Calculated properties

At the DFT (r2SCAN) level, MoW2N6 [C222] shows a volumetric mass density of 4.888 g/cm3, a mean distance to the closest neighbouring atom of 1.839 Å, an a of 5.807 Å, a unit-cell parameter b of 10.04 Å, a c-axis lattice parameter of 6.384 Å and a mean nearest-neighbour (NN) distance of tungsten for a coordination number of 4 of 1.843 Å.